First-principles data

1. bare Ru(0001) surface, reaction Ru(EtCp)(dmpd) → C14H19Ru* + H* (by C-H scission; Ru(EtCp)(dmpd) = (2,4-dimethylpentadienyl)(ethylcyclopentadienyl)ruthenium) at a full inhibitor layer of bis(dimethylamino)dimethylsilane (bound by SiMe2(NMe2)2 → SiC6H17N2* + ½ H2; 1.9 per nm²), cell footprint 1.57 nm²: r2SCAN+rVV10 (remark: an unconfirmed saddle; the inhibitors move aside, over an unknown barrier) net Bader charge of the reacting Ru atom at the TS 0.05 e, net Bader charge of the reacting C atom at the TS -0.14 e, net Bader charge of the reacting H atom at the TS -0.04 e